compound	space group	system	method	result
tetragonal RuIrSi2(110) surface	P4/mmm	film 10.5 angstroms in thickness	r²SCAN	mean nearest-neighbour distance 2.457 Å; geometric slab thickness excluding atomic radii 8.572 Å; minimum nearest-neighbour distance 2.368 Å
monoclinic ordered PbS0.8Te0.2(100) surface	C2/m	film 12.4 angstroms in thickness	GGA-PBE	mean nearest-neighbour distance 2.822 Å; geometric slab thickness excluding atomic radii 10.90 Å; minimum nearest-neighbour distance 2.709 Å
Sn4SeS3	Pm	sheet, 1 layer	rev-vdW-DF2	mean nearest-neighbour distance 2.648 Å; z_max − z_min of the atomic positions 8.498 Å; a-axis length 4.088 Å; lattice constant b 4.331 Å
orthorhombic CoB (cobalt monoboride)	Pnma	(001) surface plane, film 7.8 angstroms in thickness	GGA-PBEsol	mean nearest-neighbour distance 1.908 Å; geometric slab thickness excluding atomic radii 6.580 Å; minimum nearest-neighbour distance 1.735 Å